DFT results

[r2SCAN] a-InGaZnO (In:Ga:Zn = 1:1:4), O atom (bonded to 1 Ga and 2 Zn; 2.89 Å from the defect) (the higher in shift of 2 such) at interstitial H (charge -1; as H on metal; nearest metals Zn at 1.6 Å, Ga at 2.2 Å, Ga at 2.6 Å, Ga at 3.0 Å and Zn at 3.1 Å) (remark: not checked against measurements; a learned potential made the glass; usually not the lowest form at this charge; includes a lasting rearrangement of the glass; without the cell's charged background, about 0.2 eV higher per unit of positive charge; with the core hole its sign may differ): initial-state O 1s binding-energy shift (relative to its element's mean in the defect-free film) = 0.02 eV, initial-state O 1s binding-energy shift (relative to the same atom without the defect) = -0.09 eV
[r2SCAN] amorphous Ga-Zn oxide (Ga:Zn = 1:1), O atom (bonded to 2 Ga and 2 Zn; 2.79 Å from the defect) at interstitial H (charge -1; as H on metal; nearest metals Zn at 1.6 Å, Zn at 1.7 Å, Ga at 2.8 Å, Ga at 3.3 Å and Zn at 3.4 Å) (remark: not checked against measurements; a learned potential made the glass; usually not the lowest form at this charge; includes a lasting rearrangement of the glass; without the cell's charged background, about 0.2 eV higher per unit of positive charge; with the core hole its sign may differ): initial-state O 1s binding-energy shift (relative to its element's mean in the defect-free film) = 0.52 eV, initial-state O 1s binding-energy shift (relative to the same atom without the defect) = -0.61 eV
[r2SCAN] amorphous Ga-Zn-O with Ga:Zn = 5:1, O atom (bonded to 2 Ga and 1 Zn; 3.93 Å from the defect) at an O vacancy holding one H (charge +1; as H on metal; the missing O was bonded to 3 Ga; nearest metals Ga at 1.9 Å, Ga at 2.0 Å, Ga at 2.1 Å, Ga at 3.0 Å and Ga at 3.5 Å) (remark: not checked against measurements; a learned potential made the glass; without the cell's charged background, about 0.2 eV higher per unit of positive charge; with the core hole its sign may differ): initial-state O 1s binding-energy shift (relative to its element's mean in the defect-free film) = 0.32 eV, initial-state O 1s binding-energy shift (relative to the same atom without the defect) = 0.07 eV
[r2SCAN] a-InGaZnO (In:Ga:Zn = 2:3:1), O atom (bonded to 1 In and 2 Ga; to 1 In, 2 Ga and 1 Zn without the defect; 3.04 Å from the defect) at interstitial H (charge -1; as a hydroxyl; nearest metals Zn at 2.3 Å, Zn at 2.4 Å, In at 2.6 Å, Ga at 2.6 Å and Ga at 2.7 Å) (remark: not checked against measurements; a learned potential made the glass; metals trap two of the electrons, and in HSE06 such forms are almost never as stable as charge +1; includes a lasting rearrangement of the glass; without the cell's charged background, about 0.2 eV higher per unit of positive charge; with the core hole its sign may differ): initial-state O 1s binding-energy shift (relative to its element's mean in the defect-free film) = -0.53 eV, initial-state O 1s binding-energy shift (relative to the same atom without the defect) = -1.09 eV